formula & case & theory & remark & result \\
\hline
amorphous InGaZnO4 (cooled at 3 K/ps) & Zn atom (bonded to 5 O; 3.26 Å from the defect) at interstitial H (charge -1; as a hydroxyl; nearest metals In at 2.5 Å, In at 2.5 Å, In at 2.7 Å, Zn at 2.8 Å and Zn at 2.8 Å) & r2SCAN & such values missed their lab check; a learned potential made the glass; it may ionize in a larger cell; metals trap two of the electrons, and in HSE06 such forms are almost never as stable as charge +1; includes a lasting rearrangement of the glass & C_Q (e²qQ/h) of ⁶⁷Zn -11.3 MHz; electric-field-gradient (EFG) asymmetry η 0.71 \\
amorphous In-Ga-Zn-O (In:Ga:Zn = 1:1:2) & Zn atom (bonded to 4 O at 1.91 to 2.14 Å), defect-free, quenched sample 2 & r2SCAN with semicore states & such values missed their lab check; a learned potential made the glass & C_Q (e²qQ/h) of ⁶⁷Zn -19.9 MHz \\
amorphous ternary oxide containing indium and zinc in a mole ratio of 1 to 3 & Zn atom (bonded to 5 O; 3.91 Å from the defect) at interstitial H (charge +1; as a hydroxyl; nearest metals Zn at 2.1 Å, Zn at 2.4 Å, In at 2.6 Å, In at 2.7 Å and Zn at 2.7 Å) & r2SCAN & such values missed their lab check; a learned potential made the glass; includes a lasting rearrangement of the glass & C_Q (e²qQ/h) of ⁶⁷Zn -21.1 MHz; electric-field-gradient (EFG) asymmetry η 0.32 \\
amorphous In-Ga-Zn-O (In:Ga:Zn = 5:1:6) & Zn atom (bonded to 4 O; 2.41 Å from the defect) at an O vacancy holding one H (charge +1; as H on metal; the missing O was bonded to 2 In and 2 Zn; nearest metals Zn at 1.9 Å, In at 2.0 Å, In at 2.2 Å, Zn at 2.4 Å and Zn at 3.0 Å) & HSE06 on r2SCAN geometries & such values missed their lab check; a learned potential made the glass & C_Q (e²qQ/h) of ⁶⁷Zn 44.9 MHz \\